WYB4 [Cmmm]
functional: r2SCAN+rVV10
net magnetic moment μ: 0.00 Bohr magnetons per atom

Ti4Pb2O9F2 [C2/m]
functional: r2SCAN meta-GGA
net magnetic moment μ: 0.00 Bohr magnetons per atom

NaAg3Ru2(SO4)6 [P-1]
functional: r2SCAN+U
net magnetic moment μ: 0.00 Bohr magnetons per atom

TlZr12MgC6Te4 [P-6]
functional: r2SCAN meta-GGA
net magnetic moment μ: 0.00 Bohr magnetons per atom

Zr7Sc14Ba4C14 [P-3]
functional: r2SCAN meta-GGA
remark: the magnetic order is undecided
net magnetic moment μ: 0.04 Bohr magnetons per atom

Ta2Zr6C7 [Fm-3m]
functional: r2SCAN meta-GGA
net magnetic moment μ: 0.00 Bohr magnetons per atom

Bi2ZrO4Se [P4/mmm]
functional: r2SCAN meta-GGA
net magnetic moment μ: 0.00 Bohr magnetons per atom

InKS2 [P212121]
functional: r2SCAN+rVV10
net magnetic moment μ: 0.00 Bohr magnetons per atom

In2Ni2O7 [P-1]
functional: r2SCAN meta-GGA
net magnetic moment μ: 0.00 Bohr magnetons per atom

Zr16Co2As17 [P-3m1]
functional: r2SCAN meta-GGA
remark: the magnetic order is undecided
net magnetic moment μ: 0.00 Bohr magnetons per atom

AuCu3Ba3Si2 [P-62m]
functional: r2SCAN meta-GGA
net magnetic moment μ: 0.00 Bohr magnetons per atom

ZnRh2MnSb [P3m1]
functional: r2SCAN meta-GGA
remark: the magnetic order is undecided
net magnetic moment μ: 0.79 Bohr magnetons per atom

Zr2TlS4 [P21/m]
functional: r2SCAN meta-GGA
net magnetic moment μ: 0.00 Bohr magnetons per atom

UGd2Li6N6 [P-31m]
functional: r2SCAN meta-GGA
remark: the magnetic order is undecided
net magnetic moment μ: 0.00 Bohr magnetons per atom

Mg2CaN2 [P-3m1]
functional: HSE06 hybrid DFT
net magnetic moment μ: 0.00 Bohr magnetons per atom

CuAlO3H2 [P21]
functional: r2SCAN+D4
net magnetic moment μ: 0.00 Bohr magnetons per atom

Ca2TaP3O12 [Fddd]
functional: r2SCAN meta-GGA
net magnetic moment μ: 0.00 Bohr magnetons per atom

SnCd2GeN4 [Pmn21]
functional: r2SCAN+rVV10
net magnetic moment μ: 0.00 Bohr magnetons per atom

RbIn9As8Te2 [R3m]
functional: r2SCAN+rVV10
net magnetic moment μ: 0.00 Bohr magnetons per atom

TiRh3 [Pm-3m]
functional: r2SCAN meta-GGA
net magnetic moment μ: 0.00 Bohr magnetons per atom

Mg5K3Cs3F16 [I4mm]
functional: r2SCAN+rVV10
net magnetic moment μ: 0.00 Bohr magnetons per atom

AlHf2Ge [Amm2]
functional: DFT (PBEsol)
net magnetic moment μ: 0.00 Bohr magnetons per atom

FeAsO4 [Cmcm]
functional: r2SCAN+U
net magnetic moment μ: 0.00 Bohr magnetons per atom

ZrHfSr2O6 [P21/c]
functional: HSE06 hybrid DFT
net magnetic moment μ: 0.00 Bohr magnetons per atom